| Crystal | System | Method | Remark | Bader charge on core-ionised C, counting the hole's positive charge [e] | Screening electrons gained by the adsorbate with the core hole (Bader count, which overstates charge transfer) |
|---|---|---|---|---|---|
| α-cristobalite SiO2(101) with 4.9 single silanols per nm² | C atom (in C3H7O2Si; bonded to H and 2 O) of the adsorbed product of the step O-SiMe2(NMe2)* + HCOOH → O-SiMe2(O2CH)* + HNMe2 (earlier: SiMe2(NMe2)2 binds at O-H and loses NMe2 as HNMe2), coverage 0.61 per nm² | r²SCAN on r²SCAN+rVV10 geometries | the product may have lower forms; less sure, as electrons probably drifted into a level that the hole pulls down | 0.54 | 0.14 |